| Crystal | Symmetry | System | Functional | Remark | Result | measured |
|---|---|---|---|---|---|---|
| AlF5Mn | Immm | +1.6% biaxial strain in the (100) plane | LDA | - | highest spin magnetic moment among all atomic sites 4.566 μB | unstrained AlF5Mn (phase not stated): ordered moment = 4.05 μB (for Mn, 1.2 K) |
| Cr2O3 | R-3c | - | LDA | not the ground state | highest spin magnetic moment among all atomic sites 3.074 μB | ordered moment = 2.76 μB (for Cr, extrapolated to 0 K) |
| NaFeSe3 | R-3 | - | PBEsol+SOC | - | highest spin magnetic moment among all atomic sites 1.942 μB; highest atom-resolved orbital moment mL in absolute value 0.077 μB | - |
| MnHgS2 | P3m1 | - | HSE06 | - | highest spin magnetic moment among all atomic sites 4.544 μB | - |
| Cu2MnZrTe4 | Fmm2 | - | PBEsol+U | - | highest spin magnetic moment among all atomic sites 4.460 μB | - |
| CoS2 | Pnnm | - | HSE06 | - | highest spin magnetic moment among all atomic sites 1.136 μB | CoS2 (phase not stated): ordered moment = 0.92 μB (single crystal, for Co, 1.8 K, polarized neutron scattering) |
| SrTiF5 | C2/c | - | r²SCAN+rVV10 | - | highest spin magnetic moment among all atomic sites 0.756 μB | - |
| Ag2CoSn | P63/mmc | - | mTASK | doubtful | highest spin magnetic moment among all atomic sites 1.762 μB | - |
| AlCoHfRu | F-43m | on the lattice of HfRuIrAl | HSE06 | - | highest spin magnetic moment among all atomic sites 0.001 μB | - |
| GaLiMn2O4 | I-42m | - | r2SCAN | not the ground state | highest spin magnetic moment among all atomic sites 4.197 μB | - |
| Mn2CoAl | F-43m | +1.5% biaxial strain in the (110) plane | rev-vdW-DF2 | - | highest spin magnetic moment among all atomic sites 3.054 μB | - |
| Ag2CoSnS4 | I-42m | +1.6% biaxial strain in the (100) plane | PBEsol+U | - | highest spin magnetic moment among all atomic sites 2.622 μB | - |
| ZnMnF6 | R-3 | on the lattice of ZnIrF6 | r2SCAN | - | highest spin magnetic moment among all atomic sites 2.588 μB | - |
| Cl4Co4OS3 | P3m1 | on the lattice of Ir4S3OCl4 | LDA | - | highest spin magnetic moment among all atomic sites 0.000 μB | - |
| Br3FK2V | Immm | - | r²SCAN+D3(BJ)-ATM | not the ground state | highest spin magnetic moment among all atomic sites 2.377 μB | - |
| AlCl6Ru | R-3m | -1% uniaxial strain along [0001] | r²SCAN+rVV10 | not the ground state | highest spin magnetic moment among all atomic sites 0.752 μB; total energy per atom referenced to zero strain 0.641 meV per atom; uniaxial tensile stress (negative in compression) -0.682 GPa | - |
| Br6MgV2 | C2/m | - | HISS | not the ground state | highest spin magnetic moment among all atomic sites 2.742 μB | - |
| Hf6Nb2VIn3 | Cmmm | - | optPBE-vdW | doubtful | highest spin magnetic moment among all atomic sites 1.211 μB | - |
| CaCoF6 | R-3m | on the lattice of BaCoF6 | HSE06 | - | highest spin magnetic moment among all atomic sites 3.615 μB | - |
| Cu2GdO2ScTe2 | P4mm | - | TASK | - | highest spin magnetic moment among all atomic sites 6.748 μB | - |
| CaFeOS | Cmc2_1 | on the lattice of CaCoOS | r²SCAN+rVV10 | - | highest spin magnetic moment among all atomic sites 3.052 μB | - |
| Hf2S3Se3V | P3m1 | - | HSE06 | - | highest spin magnetic moment among all atomic sites 1.390 μB | - |
| MgNi2O3 | C2/m | - | PBEsol+SOC | - | highest spin magnetic moment among all atomic sites 1.327 μB; highest atom-resolved orbital moment mL in absolute value 0.122 μB | - |
| CdI2-type vanadium diiodide | - | +3% uniaxial strain along [1-100] | r²SCAN+D3(BJ) | - | highest spin magnetic moment among all atomic sites 2.822 μB; total energy per atom referenced to zero strain 4.905 meV per atom; uniaxial tensile stress (negative in compression) 1.623 GPa | - |